DFT results

At the r2SCAN+rVV10 level, CsTlTiTe$_{3}$ [C2/c] shows a mean Bader basin volume (Cs) of 40.3 Å³, a mean Bader basin volume (Tl) of 34.6 Å³, a mean Bader basin volume (Ti) of 12.1 Å³ and a mean Bader basin volume (Te) of 46.7 Å³.
According to r2SCAN meta-GGA, MgTi$_{5}$Rh$_{6}$ [Immm] has a resistivity times mean free path along worst axis of 15.8 ×10⁻¹⁶ Ω m².
According to r2SCAN+U, V$_{4}$O$_{5}$F$_{7}$ [P1] has an electrons per atom (filled shells, V 3d) of 2.8, a band centre from the valence band top (filled shells, V 3d) of -3.94 eV, an electrons per atom (filled shells, O 2p) of 4.6, a band centre from the valence band top (filled shells, O 2p) of -3.69 eV, an electrons per atom (filled shells, F 2p) of 5.6 and a band centre from the valence band top (filled shells, F 2p) of -4.67 eV.
According to r2SCAN meta-GGA, MnAl$_{10}$ [Fd$\bar{3}$m] has a states at the Fermi level per eV per atom of its element (Mn 3d) of 0.62 and a states at the Fermi level per eV per atom of its element (Al 3p) of 0.17.
According to r2SCAN meta-GGA, Pt$_{3}$Au$_{2}$In$_{8}$ [Cmmm] has a nearest neighbours (Pt–In) of 2.77 Å and a nearest neighbours (Au–In) of 2.78 Å.
At the r2SCAN meta-GGA level, MgPd$_{3}$B [Cc] shows an interband ε2 (0.5 eV) of 61, an interband ε2 (0.75 eV) of 43, an interband ε2 (1 eV) of 35, an interband ε2 (1.25 eV) of 28, an interband ε2 (1.5 eV) of 20 and an interband ε2 (2 eV) of 14.
According to r2SCAN meta-GGA, LaPd$_{4}$In$_{2}$Sn [R$\bar{3}$m] has an electrons per atom (filled shells, La 5d) of 2.0, a band centre from the Fermi level (filled shells, La 5d) of -1.99 eV, an electrons per atom (filled shells, La 4f) of 0.1, a band centre from the Fermi level (filled shells, La 4f) of -1.84 eV, an electrons per atom (filled shells, Pd 4d) of 9.3 and a band centre from the Fermi level (filled shells, Pd 4d) of -3.23 eV.
According to r2SCAN meta-GGA, the 99Ru Mössbauer effect in LaRuH$_{5}$ [P2$_{1}$/m] has an isomer shift against Ru metal (Ru) of -0.34 mm/s, a quadrupole coupling (Ru) of -0.69 mm/s, a field gradient Vzz (Ru) of -8.86 ×10²¹ V/m² and a field gradient's asymmetry (Ru) of 0.37.
According to r2SCAN meta-GGA, La$_{2}$MgAu$_{4}$Al$_{3}$ [P$\bar{4}$m2] has a reflectance (450 nm) of 48 %, a reflectance (550 nm) of 56 %, a reflectance (633 nm) of 57 % and a reflectance (650 nm) of 58 %.
At the r2SCAN+rVV10 level, LiAuI4 [P21/c] shows a mean Bader basin volume (Li) of 4.2 Å³, a mean Bader basin volume (Au) of 22.7 Å³ and a mean Bader basin volume (I) of 43.1 Å³.
At the r2SCAN+U+rVV10 level, Tl$_{2}$CuBr$_{4}$ [P4/mmm] shows a volume of 33.3 Å³/atom.
At the r2SCAN meta-GGA level, Sc$_{4}$RuInGa$_{2}$ [R$\bar{3}$m] shows a mean Bader basin volume (Sc) of 11.7 Å³, a mean Bader basin volume (Ru) of 28.0 Å³, a mean Bader basin volume (In) of 28.4 Å³ and a mean Bader basin volume (Ga) of 24.0 Å³.
At the r2SCAN+rVV10 level, Rb$_{2}$Cu$_{2}$NpTe$_{4}$ [C2/m] shows an electron mass (at 3° from a) of 1.2 m_e, an electron mass (along b) of 6.5 m_e and an electron mass (at 3° from the normal to the ab plane) of 16 m_e.
At the r2SCAN meta-GGA level, CeSF [P4/nmm] shows an effective density of valence states at 300 K of 1.2e+20 per cm³, a distance to the next valence band of its spin of 0.02 eV and a distance to the valence top of the other spin of 1.58 eV.
At the r2SCAN meta-GGA level, RuZnSn [I4/mmm] shows a field gradient Vzz (Ru) of -5.39 ×10²¹ V/m², a field gradient's asymmetry (Ru) of 0.00, a quadrupole coupling size (Ru) of 59.9 MHz, a highest NQR line (Ru) of 18.0 MHz, a field gradient Vzz (Zn) of 9.94 ×10²¹ V/m² and a field gradient's asymmetry (Zn) of 0.52.
According to r2SCAN meta-GGA, Sr$_{2}$Pt$_{3}$Al$_{5}$ [Cmc2$_{1}$] has an energy of formation of -0.82 eV/atom.